Simulation summary

With r2SCAN+D3(BJ), we obtain for monoclinic ordered PtSSe<sub>0.75</sub>Te<sub>0.25</sub> in Pm a lattice constant a of 6.378 Å, a lattice constant b of 3.683 Å and a lattice constant c of 10.23 Å.
Calculations on Pt substituting for Al in Mn2CoAl in F-43m (1 in 8) with r2SCAN yield a lattice constant a of 5.921 Å, a mean distance from the doped site to its 8 nearest neighbours of 2.580 Å and a change in volume per atom of 0.659 %.